Computed values

When tetragonal AgNa4 (I41/a) is calculated with DFT (r2SCAN), the ⟨ε2^inter⟩ (800–2500 nm) is 28.